Simulation summary

Compound	Space group	Functional	Bulk modulus B [GPa]
Sc4TiN4	I4/m	r2SCAN	177
monoclinic GaSiO3	C2/c, No. 15	r2SCAN	58
FeCo4Ni8	C2/m	r2SCAN	215
monoclinic La5B2O2N4	C2/m, No. 12	PBEsol	140